Calculated properties

Ba3Mo2O7 (space group I4/mmm)
functional: r2SCAN meta-GGA
D_calc: 6.68 g/cm^3
E_hull (compound itself excluded from the hull): -5 meV per atom
E_coh per atom: 5.79 eV per atom

Cd6SiTe8 (space group F-43m), (111) surface
functional: r2SCAN+rVV10
remark: may be polar
E_surf: 0.3 J/m^2

KInTe2 (space group No. 140)
functional: r2SCAN+rVV10, harmonic
r2SCAN-calculated lowest optical vibrational frequency at Γ (minus sign for imaginary modes): 52 cm⁻¹
r2SCAN wavenumber of the highest optical mode at Γ excluding the non-analytical term: 190 cm⁻¹
r2SCAN frequency of the softest cell-doubling mode (imaginary shown as negative): 31 cm⁻¹
largest imaginary phonon frequency (r2SCAN, given as negative, 0 if none): 0 cm⁻¹
r²SCAN maximum phonon frequency ω_max: 192 cm⁻¹
mean vibrational frequency from the r²SCAN functional: 100 cm⁻¹

RuGa3 (space group No. 136)
functional: r2SCAN+rVV10
D_calc: 7.41 g/cm^3
E_hull (compound itself excluded from the hull): -42 meV per atom
E_coh per atom: 4.33 eV per atom

CsBaPS4 (space group No. 62)
functional: r2SCAN meta-GGA
formation energy from the elements: -1.4 eV per atom

CsNa6Au2 (space group No. 166)
functional: r2SCAN+rVV10
weighted surface energy of the Wulff shape: 0.24 J/m^2
percentage area of the main crystallographic form in the equilibrium habit: 31 %
Wulff shape flatness: 1.24
elongation of the Wulff shape: 1
Wadell sphericity of the Wulff polyhedron: 0.92
E_f of a 5 nm nanoparticle: -0.034 eV per atom

(110)-oriented Ta6ReAu surface (space group No. 200)
functional: r2SCAN+rVV10
vacuum work function: 4.2 eV

ZnPo (space group F-43m)
functional: HSE06 hybrid DFT
formation energy from the elements: -0.4 eV per atom